Calculations on a Zn atom (bonded to 4 O at 1.88 to 2.13 Å) in amorphous InGaZnO4 of low density (5.24 g/cm³) (defect-free, quenched sample 3) with LAK on r2SCAN geometries (remark: such values missed their lab check; a learned potential made the glass) yield a ⁶⁷Zn C_Q of -25.1 MHz.